Formula & Space group & Theory & Result & measured \\
\hline
Sn$_{3}$SeS$_{2}$ & P2$_{1}$/c & HSE & calculated least direct gap 1.37 eV; calculated band gap with spin-orbit coupling 1.31 eV & - \\
molybdenum(IV) selenide & P6$_{3}$/mmc & derived from HSE06+D3 and from r²SCAN's bands fitted to HSE06's (with spin-orbit coupling) & calculated band gap with spin-orbit coupling 1.10 eV & band gap 1.09 eV (indirect) \\